DFT results

| Compound | System | Method | Remark | Core-level Si 2p3/2 binding energy (from the vacuum level of the adsorbate-free surface, calibrated to one measured line) [eV] | Core-level Si 2p3/2 binding-energy shift (relative to the substrate's own line) [eV] |
|---|---|---|---|---|---|
| (OH + H)/Si(100)-(2×1) (one pair per dimer, all OH on one side of the row) | surface Si atom (bonded to 3 Si, and to C of the adsorbate; 1.5 Å below the adsorbate-free surface's top heavy atom) beside reacted AlMe3 (split into C2H7AlO (with OH from the slab, on O) and CH3 (on Si)), adsorbed at an areal density of 0.85/nm² | PBEsol ΔSCF on r²SCAN+rVV10 geometries | its lab check passed, but had no case like this; other products may be lower | 103.98 | 0.27 |